Task: estimate the rMS-RPBEl result for a free-standing 2D crystal of In2Ga4Te3Se3 in Cm (layer count 2) (remark: doubtful).
Answer: electron affinity 3.88 eV

Task: estimate the HSE result for the (010) face of Hf2TiN in Immm (4.1 Å thick layer).
Answer: work function 3.21 eV

Task: estimate the mBEEF result for the (110) face of AgAuSn in F-43m (6.8 Å thick layer).
Answer: density of states within about 0.2 eV of the Fermi level 0.447 states/eV per atom

Task: estimate the r²SCAN result for BaIrPtGa2 in P4/nmm.
Answer: lattice constant a 4.414 Å, lattice constant c 10.54 Å, density 10.74 g/cm³, mean distance to the nearest neighbour 2.708 Å and shortest distance between two atoms 2.515 Å

Task: estimate the TASK result for the Mg_Si defect (site 4 of 11) in Ge3Si11 in Cm (with 3.03% magnesium).
Answer: theoretical widest gap near the Fermi level 0.767 eV and theoretical gap between filled and empty levels 0.000 eV

Task: estimate the rMS-RPBEl result for the (11-20) face of HfTaB4 in P6/mmm (6.2 Å thick layer) (remark: doubtful: it includes the strain energy of another functional's geometry).
Answer: surface energy 2.95 J/m2

Task: estimate the r²SCAN+SOC result for the (101) surface of Rh5Pd in P4/mmm (10.4 Å film).
Answer: theoretical band gap 0.00 eV

Q: What does r²SCAN give for Mo2WPt6Cu2Ni in Amm2?
A: The volume is 14.2 Å³/atom.